Compound  Case  Functional  Remark  Smallest bond length d(Ir–Ir) [Å]  Maximum bond distance r$_{max}$(Ir–Ir) [Å]  Ir–C bond length to the adsorbate [Å]
pristine Ir(111)  surface Ir atom (bonded to 9 Ir, and to C of the adsorbate; 0.1 Å above the adsorbate-free surface's top heavy atom; one of 3 alike) beside intact adsorbed dicobalt hexacarbonyl tert-butylacetylene, adsorbed at an areal density of 0.63/nm²  r2SCAN+rVV10  partly dissociated, with a bond stretched by over 18%; at best metastable, as a reacted form is lower  2.67  2.84  1.98